Calculated properties

(001) surface of CuCl2, reaction Cu* + 2 Cl* + 2 H2O(g) → Cu vacancy + Cu(OH)2(g) + 2 HCl(g) at a top Cu atom (originally bonded to 4 Cl), A = 1.67 nm² per surface cell by r2SCAN+rVV10 (remark: this method missed its lab check on which materials etch; a lower magnetic state may exist; a structure isn't fully relaxed) → overall reaction energy per atom removed 5.12 eV
wurtzite aluminum nitride (space group P63mc, #186), substitutional Si impurity at the Al site adjacent to a substitutional Y impurity at the Al site, charge 0, spin 1/2, about C1 symmetry, nucleus: Al with 4 N at 1.87 to 1.90 Å, 3.13 Å from the atom with the most spin by HSE06 → quadrupole coupling eQVzz/h of ²⁷Al -2.42 MHz, field-gradient asymmetry η 0.69, net spin on the atom (in its Voronoi cell) 0.015 electrons, net s spin on the atom (in its PAW sphere) 0.004 electrons, net p spin on the atom (in its PAW sphere) 0.004 electrons, net d spin on the atom (in its PAW sphere) 0.002 electrons
amorphous Cu50Ta50 with one Ta atom replaced by Ga, site average by PBEsol on r2SCAN geometries (remark: not checked against measurements; a learned potential made the glass; only 2 sites gave a value; sites were chosen for an easy hop of the host's atom) → binding energy to a neighbouring Ta vacancy (positive if they attract) -0.05 eV, barrier to hop into a neighbouring Ta vacancy 0.22 eV
C (space group Fd-3m), Cl on C's site, net spin 2 μB at charge -1 and 1 μB at charge -2 by r²SCAN (remark: one charge would lose its carrier to a band) → mass-weighted displacement ΔQ between the charge states (-1/-2) 0.48 amu^½ Å, largest displacement of an atom between the charge states (-1/-2) 0.06 Å
hydroxylated (1-102) surface of α-Al2O3 at OH coverages of 4.1 nm⁻² (terminal) and 4.1 nm⁻² (bridging), band of the bend of OH bonded to three Al (the highest in wavenumber of 4 such; 3 modes per cell) at the reacting site after the step O-H* + HfCl4 → O-HfCl3* + HCl, A_cell = 1.2 nm² by PBEsol (remark: not checked against measurements; the product may have lower forms) → infrared intensity (per cell, field normal to the surface) 32 km/mol
C-doped AlN (P63mc, 6.25% of Al sites substituted, 3.0×10²¹ cm⁻³), periodic array of neutral dopants, undoped r2SCAN lattice, site symmetry m, no SOC by HSE06 on r2SCAN geometries (remark: not checked against measurements) → shift on doping of the lowest level into which the conduction band edge splits (majority spin) -0.301 eV, spectral weight of the lowest level into which the conduction band edge splits (majority spin) 68 %, shift on doping of the second-lowest level into which the conduction band edge splits (majority spin) 0.786 eV, spectral weight of the second-lowest level into which the conduction band edge splits (majority spin) 10 %
Ge–O rupture in Ge(GeH3)2(OH)–OGeH3 by HCl in aqueous medium (cluster model, native GeOx), 1 M pre-complexed etchant, +3 explicit H2O, associative route by ωB97M-V/C-PCM//B3LYP-D4 (remark: this method missed its lab check) → Gibbs energy of the reactant complex relative to the separated reactants (25 °C) 10.7 kJ/mol, Gibbs energy of the first transition state relative to the separated reactants (Ge-Cl forms and H transfer, 25 °C) 11.7 kJ/mol, Gibbs energy of the intermediate relative to the separated reactants (adduct, 25 °C) -0.2 kJ/mol, Gibbs energy of the product complex relative to the separated reactants (25 °C) -1.1 kJ/mol
atomic oxygen incorporated interstitially just below the Si-terminated (10-12) facet of TaSi2, oxygen overlayer of 9.8 atoms/nm² (10 per cell), most loosely bound atom at its most stable interstitial site 2.15–4.3 Å deep, others left adsorbed by r2SCAN+rVV10 on rescaled rev-vdW-DF2 geometries (remark: the same calculation in rev-vdW-DF2 missed its lab check on pure metals; reference state: metastable, as a structure with one of the layer's atoms under the surface lies lower) → energy relative to O on the surface 3.12 eV
dissociation of adsorbed MoOCl into adsorbed MoO and Cl on Mo/Si-terminated tetragonal MoSi2(110) by RPBE//rev-vdW-DF2 → activation barrier from the adsorbed reactant 1.75 eV
bare Ti(0001), Si atom (in SiH3; bonded to 3 H, and to 3 Ti of the surface) of the adsorbed product of the step SiH4 → SiH3* + H*, coverage 0.84 per nm² by RPBE ΔSCF on r2SCAN+rVV10 geometries (remark: not checked against measurements; the product may have lower forms) → core-level Si 2p3/2 binding-energy shift (relative to Si bonded to 4 H in gaseous SiH4, after adding the adsorbate-free surface's work function) -3.34 eV
a-SiO2 terminated by OH at an areal density of 4.1 nm⁻², band of the Si-O stretch of OH bonded to Si (mixed with the bend of OH bonded to Si; motion of the slab's own bonds; the higher in wavenumber of 2 such; one mode per cell) at the reacting site before the step O-H* + O-SiCl3* → (O)2SiCl2* + HCl (earlier: SiCl4 binds at O-H and loses Cl as HCl), A_cell = 1.5 nm² by r2SCAN+rVV10 (remark: one small patch, and a learned potential made the glass) → mean length of the stretching bonds 1.597 Å, Cartesian force constant between the bond's two atoms (along the bond) 31.9 eV/Å², share of the named motion in the band 40 %
zinc orthostannate (Zn2SnO4) (space group P4122, #91), substitutional W impurity at the Sn site by r2SCAN with HSE06 band edges + a polaron self-interaction correction (remark: spin-orbit coupling matters here, and is left out; less sure for a partly filled d or f shell; the host's gap may be too narrow) → transition level above valence band (+2/+1) 2.27 eV, transition level below conduction band (+2/+1) 1.00 eV
Pmc21 MgZnO2 doped with 1.3×10^21 cm^-3 Al on Mg sites (6.25% substitution), non-SOC calculation, ordered alloy host at its undoped r2SCAN lattice constants, periodic neutral impurity array by TASK on r2SCAN geometries (remark: not checked against measurements) → Fermi level above the conduction band edge (undoped host with as many electrons in rigid bands) 1.021 eV, density of states at the Fermi level (undoped host with as many electrons in rigid bands) 2.3e+21 per eV per cm³
wurtzite GaN (space group P63mc), B on Ga's site next to Fe on Ga's site, charge 0, spin 5/2, about C1 symmetry, nucleus: Ga with 4 N at 1.94 to 1.95 Å, 3.22 Å from the atom with the most spin by DD-PBE0 on HSE06 geometries (remark: the isotropic part lacks core polarization) → isotropic ⁶⁹Ga hyperfine coupling a 7.62 MHz, axial ⁶⁹Ga hyperfine coupling b (A∥ = a + 2b) 1.06 MHz
the aqueous oxidation of the Si-Si bond of SiH3-SiH3 (a cluster model of silicon) by HO2⁻, 1 further explicit water, etchant at 1 mol/L, an alternative to the lowest path found, multistep oxidation by ωB97M-V/SMD//B3LYP-D4 (remark: this method missed its lab check; with so few waters the barrier may be far off) → Gibbs energy barrier at 25 °C (largest rise from the reactants or any minimum reached first) 45.1 kJ/mol
In-Ga-Zn oxide (amorphous, 1:1:4 metal atomic ratio), Ga atom (bonded to 4 O at 1.81 to 1.89 Å) (the lower in coupling of 2 such), quenched sample no. 5, free of defects by LAK on r2SCAN geometries (remark: such values missed their lab check; a learned potential made the glass) → quadrupole coupling C_Q of ⁷¹Ga -12.7 MHz
β-Si3N4(0001) with 6.0 NH2 and 6.0 NH per nm², etch step (*N)2(*NH)SiF + HF(g) + NH3(g) → (*N)(*NH)SiF2 + *NH + NH3(g) (HF breaking the Si-N back bond (to *N), with NH3 as the proton's relay), 1.50 nm² cell by RPBE//r2SCAN+rVV10 (remark: not checked against measurements; a better way to the gas may need less) → desorption energy of the gaseous product 0.03 eV
Ni at the coincidence interface of Ir(111) with O-terminated α-quartz SiO2(0001), most stable site, one solute atom per 0.83 nm², matched at 13:4 surface cells, rotated by 13.9°, SiO2 strained by -0.4% and -0.4% by r²SCAN (remark: an idealized interface, with no sites tried inside the SiO2; the partner has distorted) → shortest Ni-O distance from the solute 1.86 Å, shortest Ni-Ir distance from the solute 2.42 Å, Bader charge of the Ni solute 0.89 e, Hirshfeld magnetic moment of the Ni solute 0.00 μB, Voronoi volume of the Ni solute 10.7 Å³
fluorite CoSi2 Σ3 (112)[1-10] symmetric tilt grain boundary with P replacing Co, number of solute atoms per unit GB area = 0.96 nm⁻² by PBEsol + Landauer transport (remark: the same calculation in r2SCAN missed its lab check on pure metals' clean boundaries; may not be converged) → specific resistance added to the clean boundary's -0.28 fΩ m², specific resistance 1.32 fΩ m², mean electron reflection probability 51.9 %, Landauer conductance per area 0.3932 ×10¹⁵ S/m²
N on O's site near the interface of amorphous SiO2 on amorphous InGaZnO4, 2.5 Å into the amorphous InGaZnO4 from interface 1, at a site bonded to 1 Ga + 1 In + 1 Zn, Fermi level at the VBM of amorphous InGaZnO4, against N2 molecules and O2 molecules by r²SCAN (remark: one site in one model; includes a wider rearrangement of the stack; not converged with the cell's size; an unsure charge correction; its depth differs with its charge; not checked against measurements) → formation energy (charge +5) 0.46 eV
polar orthorhombic ZrO2 (space group 29) with cation-site Al at 12.5% and compensating O vacancies on 3.12% of the O sublattice, (001) film, -2% biaxial strain, Zr28Al4O62 SQS cell, homogeneous polarization switching via the tetragonal phase by r2SCAN+rVV10 (remark: not checked against measurements; the polar phase is strongly distorted; the reversed state isn't stable) → barrier to reach the tetragonal phase 9.9 meV per formula unit
clean InP(110), S atom (in SH; bonded to H, and to In of the surface) of the adsorbed product of the step H2S → SH* + H* (H2S dissociates at a bond to H), θ = 0.68 nm⁻² by HSE06 ΔSCF on r2SCAN+rVV10 geometries (remark: its lab check passed, but had no case like this; the product may have lower forms) → core-level S 2p3/2 binding energy (from the vacuum level of the adsorbate-free surface, calibrated to one measured line) 166.06 eV
initially bare Ge(100), with buckled dimers (p(2×2)), then modified (added F: 3.1 per nm²), recoil ejection of GeF from the surface, kick along the outward normal to the group GeF as a whole, which has 3 Ge-Ge bonds to the surface and whose Ge lies 1.67 Å below the highest atom, 1.28 nm² cell at 0 K, one trajectory after a recoil of 5.666 eV by r2SCAN molecular dynamics → largest displacement in the slab (as the GeF comes clear) 1.65 Å
hexagonal lanthana, substitutional Ge impurity at the La site adjacent to an O self-interstitial, charge -1, C1 but nearly Cs symmetry, local vibrational mode: the highest of 5, mainly a stretch of Ge-O by r²SCAN (remark: its lab check passed, but had no case like this; the structure may be metastable in r2SCAN; the structure changed as it relaxed) → isotope shift of the harmonic wavenumber (¹⁸O in place of ¹⁶O at the defect's O) -36.0 cm-1